We ran rev-vdW-DF2 on Rh_6/α-cristobalite SiO2(101), F coverage 4.9 per nm² (lowest-energy structure found, unreacted with the surface) (remark: the same calculation in r2SCAN+rVV10 missed its lab check) and found that its formation energy per metal atom (reference: bulk metal) is 2.71 eV and its average binding energy per atom of the supported cluster, free-atom reference (positive = bound) is 3.40 eV.

We ran PBEsol on a 3-atom Mo cluster on Si(100)-(2×1):H with one H on each dimer atom (putative global minimum, including any reaction with the surface) (remark: the same calculation in r2SCAN+rVV10 missed its lab check; it reacts with the surface, and a lower structure may well be missing) and found that its formation energy per metal atom (reference: bulk metal) is 1.92 eV and its average binding energy per atom of the supported cluster, free-atom reference (positive = bound) is 5.20 eV.

We ran r²SCAN+rVV10 on Ru_6 cluster on β-Si3N4(10-10) with 4.5 NH2 and 4.5 NH groups per nm² (lowest-energy structure found, unreacted with the surface) (remark: this method missed its lab check) and found that its formation energy per metal atom (reference: bulk metal) is 2.68 eV, its average binding energy per atom of the supported cluster, free-atom reference (positive = bound) is 3.99 eV and its E_4 + E_2 − EN (adsorbed clusters, N the total number of atoms) is 4.52 eV.

We ran r²SCAN+rVV10 on homoepitaxial Co cluster of 6 atoms on Co(0001) (lowest-energy structure found, unreacted with the surface) (remark: this method missed its lab check; a larger cell may hold a lower, longer shape; the reference is hcp Co, though this method puts fcc lower) and found that its formation energy per metal atom (reference: bulk metal) is 0.58 eV.

When a 3-atom Rh cluster on bare Ge(100), with buckled dimers (p(2×2)) (lowest form found, including any reaction with the surface) is calculated with rev-vdW-DF2 (remark: the same calculation in r2SCAN+rVV10 missed its lab check; may include a change of the surface itself; an atom lies within the surface; it reacts with the surface, and a lower structure may well be missing), the formation energy per metal atom (reference: bulk metal) is 0.13 eV and the average binding energy per atom of the supported cluster, free-atom reference (positive = bound) is 5.98 eV.

We ran r²SCAN+rVV10 on Ir_3 on single-layer MoSe2 (lowest-energy structure found, unreacted with the surface) (remark: this method missed its lab check) and found that its formation energy per metal atom (reference: bulk metal) is 3.61 eV and its average binding energy per atom of the supported cluster, free-atom reference (positive = bound) is 3.97 eV.

We ran RPBE on a cluster of 3 Mg atoms on the clean Ti termination of TiN(111) (lowest-energy structure found, unreacted with the surface) (remark: the same calculation in r2SCAN+rVV10 missed its lab check; the slab's magnetism may be an artefact) and found that its formation energy per metal atom (reference: bulk metal) is -0.37 eV and its average binding energy per atom of the supported cluster, free-atom reference (positive = bound) is 1.70 eV.

We ran PBEsol on Ti3/MoS2 monolayer, freestanding, with 1 in 16 top S atoms vacant (lowest-energy structure found, unreacted with the surface) (remark: the same calculation in r2SCAN+rVV10 missed its lab check; a cluster reacted with the surface in this method; the heaped form may be barely stable, or a saddle; the flat form isn't level) and found that its formation energy per metal atom (reference: bulk metal) is 1.17 eV and its average binding energy per atom of the supported cluster, free-atom reference (positive = bound) is 4.66 eV.

When a 3-atom Rh cluster on bare C54-TiSi2(001) (putative global minimum, including any reaction with the surface) is calculated with RPBE (remark: the same calculation in r2SCAN+rVV10 missed its lab check; it reacts with the surface, and a lower structure may well be missing; the thin slab distorts; the surface is metastable, as it has a lower form), the formation energy per metal atom (reference: bulk metal) is -0.76 eV and the average binding energy per atom of the supported cluster, free-atom reference (positive = bound) is 5.75 eV.

We ran rev-vdW-DF2 on Ni6 cluster adsorbed on the clean (-111) surface of monoclinic HfO2 (lowest-energy structure found, unreacted with the surface) (remark: the same calculation in r2SCAN+rVV10 missed its lab check) and found that its formation energy per metal atom (reference: bulk metal) is 1.42 eV, its E_4 + E_2 − EN (adsorbed clusters, N the total number of atoms) is 1.84 eV and its E_3 + E_3 − EN (adsorbed clusters, N the total number of atoms) is 2.34 eV.

We ran r²SCAN+rVV10 on Cu_4 cluster on the clean α-MoO3(010) surface (lowest-energy structure found, unreacted with the surface) (remark: this method missed its lab check; may include a change of the surface itself) and found that its formation energy per metal atom (reference: bulk metal) is 0.99 eV, its average binding energy per atom of the supported cluster, free-atom reference (positive = bound) is 3.15 eV and its E_2 + E_2 − EN (adsorbed clusters, N the total number of atoms) is -0.02 eV.

We ran PBEsol on W6 cluster on Ti(0001) (lowest-energy structure found, unreacted with the surface) (remark: the same calculation in r2SCAN+rVV10 missed its lab check; rests on an intact structure that is metastable against reacting with the surface; the program warned about an electronic state; the slab's magnetism may be an artefact) and found that its formation energy per metal atom (reference: bulk metal) is 1.35 eV, its average binding energy per atom of the supported cluster, free-atom reference (positive = bound) is 7.80 eV, its E_4 + E_2 − EN (adsorbed clusters, N the total number of atoms) is 1.34 eV and its E_3 + E_3 − EN (adsorbed clusters, N the total number of atoms) is 1.31 eV.

We ran r²SCAN+rVV10 on an adsorbed cobalt cluster of 6 atoms on clean distorted cubic TaN(100) (lowest-energy structure found, unreacted with the surface) (remark: this method missed its lab check; the slab's magnetism may be an artefact; a soft, vacancy-free slab, unlike the real crystal; the reference is hcp Co, though this method puts fcc lower) and found that its formation energy per metal atom (reference: bulk metal) is 1.17 eV.